Calculated properties

compound  symmetry  theory  result
LiSiS  P-3m1, no. 164  r2SCAN  bulk modulus 52 GPa
Ba4PbBi3O12  R-3  r2SCAN+rVV10  density 8.07 g/cm³; energy above competing phases 6 meV/atom; cohesive energy 4.74 eV/atom; states at Fermi level 0.10 per eV per atom
La2AsCl2  R-3m  vdW-DF3-opt2  volume 29.3 Å³ per atom
Be6RuO8  P-42m, no. 111  r2SCAN  formation energy -2.41 eV per atom